Computed values

| Formula | System | Method | Remark | Initial-state N 1s binding-energy shift from the perfect crystal (mean over 2 atoms 1.9 Å from the defect's centre) [eV] | Initial-state N 1s binding-energy shift from the perfect crystal (one atom 2.0 Å from the defect's centre) [eV] | Initial-state N 1s binding-energy shift from the perfect crystal (one atom 2.1 Å from the defect's centre) [eV] | Initial-state N 1s binding-energy shift from the perfect crystal (one atom 2.7 Å from the defect's centre) [eV] | Initial-state Si 2p binding-energy shift from the perfect crystal (mean over 2 atoms 2.7 Å from the defect's centre) [eV] | Initial-state Si 2p binding-energy shift from the perfect crystal (one atom 2.9 Å from the defect's centre) [eV] |
|---|---|---|---|---|---|---|---|---|---|
| beta-Si$_{3}$N$_{4}$ | Si-site Ta (TaSi), in the q = -1 charge state | r²SCAN | such values missed their lab check; the ground state's spin is unsure | -1.28 | -0.79 | -0.70 | 0.23 | -0.96 | -0.52 |